DFT-PBEsol run on cubic CsTlNaYCl6 [F-43m] (remark: doubtful; without LO-TO splitting) finished: maximum zone-center phonon frequency (no LO-TO splitting) = 294 cm⁻¹